When ordered Hf$_{0.5}$Zr$_{0.5}$S$_{2}$ in C2/m, #12 (uniaxial [010] strain of -4.5%, laterally clamped) is calculated with r2SCAN+D3(BJ), the energy relative to the unstrained cell is 23.61 meV/atom and the uniaxial stress, positive in tension is -7.520 GPa. We ran r2SCAN+rVV10+SOC on AgPbSeF in P4/nmm (-0.5% biaxial strain in the (001) plane) and found that its energy relative to the unstrained cell is 0.277 meV/atom and its mean in-plane stress, positive in tension is -0.447 GPa. We ran r2SCAN+D3(BJ) on KGeO$_{6}$I in P312, #149 (uniaxial [1$\bar{1}$00] strain of +2.4%, laterally clamped) and found that its energy relative to the unstrained cell is 5.289 meV/atom and its uniaxial stress, positive in tension is 4.814 GPa. We ran Stillinger-Weber (force field) on zinc-blende ZnS in F$\bar{4}$3m, #216 (-3% axial strain in the [001] direction) and found that its energy relative to the unstrained cell is 3.056 meV/atom and its uniaxial stress, positive in tension is -1.655 GPa. When stannic sulfide (SnS$_{2}$) in Fd$\bar{3}$m, #227 (uniaxial [001] strain of -3.6%, laterally clamped) is calculated with CHGNet 0.3.0 (machine-learned potential), the energy relative to the unstrained cell is 3.056 meV/atom and the uniaxial stress, positive in tension is -1.149 GPa. We ran PBEsol+U on 2H-YCuO2 in P63/mmc (-1.6% uniaxial strain along [0001]) and found that its energy relative to the unstrained cell is 2.739 meV/atom and its uniaxial stress, positive in tension is -3.471 GPa. When potassium aurate(III) (KAuO$_{2}$) in Cmcm, #63 ((001) plane strained biaxially by +1.5%, remaining dimensions unchanged) is calculated with r²SCAN, the energy relative to the unstrained cell is 1.964 meV/atom and the mean in-plane stress, positive in tension is 1.058 GPa. When BaSbO$_{3}$ in R$\bar{3}$, #148 (under biaxial strain of -1.5% in the (11$\bar{2}$0) plane) is calculated with r²SCAN, the energy relative to the unstrained cell is 4.517 meV/atom and the mean in-plane stress, positive in tension is -3.358 GPa. When ZnO in R3m (+4.5% uniaxial strain along [0001], other dimensions held) is calculated with PBEsol+D3(BJ), the energy relative to the unstrained cell is 15.45 meV/atom and the uniaxial stress, positive in tension is 9.328 GPa. We ran r²SCAN on Ga$_{2}$SeTe$_{2}$ in Imm2, #44 (under biaxial strain of +1% in the (001) plane) and found that its energy relative to the unstrained cell is 1.232 meV/atom and its mean in-plane stress, positive in tension is 0.641 GPa. When Ag$_{2}$CdSiSe$_{4}$ in I$\bar{4}$2m, #121 (uniaxial [001] strain of +1%, laterally clamped) is calculated with SevenNet-l3i5+D3(BJ) (machine-learned potential), the energy relative to the unstrained cell is 0.496 meV/atom and the uniaxial stress, positive in tension is 0.633 GPa. When 1T-HfS2 in P-3m1 (+3.6% shear strain between [1-100] and [11-20]) is calculated with rev-vdW-DF2, the energy relative to the unstrained cell is 5.247 meV/atom and the shear stress is 2.091 GPa. When ordered MgZn$_{0.5}$Cd$_{0.5}$PtO$_{4}$ in Imm2, #44 (-0.5% axial strain in the [010] direction) is calculated with r²SCAN, the energy relative to the unstrained cell is 0.200 meV/atom and the uniaxial stress, positive in tension is -1.103 GPa. When Ga3AlAs2Sb2 in R3m (-1% uniaxial strain along [1-100]) is calculated with GAM, the energy relative to the unstrained cell is 0.721 meV/atom and the uniaxial stress, positive in tension is -0.762 GPa. We ran PET-OMat-S (machine-learned potential) on TaW$_{3}$Mo$_{4}$ in Pmmm, #47 (under biaxial strain of +1.5% in the (100) plane) and found that its energy relative to the unstrained cell is 11.00 meV/atom and its mean in-plane stress, positive in tension is 7.093 GPa. We ran SevenNet-0 (machine-learned potential) on 6H-carborundum (under biaxial strain of +2% in the (11$\bar{2}$0) plane) and found that its energy relative to the unstrained cell is 10.90 meV/atom and its mean in-plane stress, positive in tension is 8.205 GPa.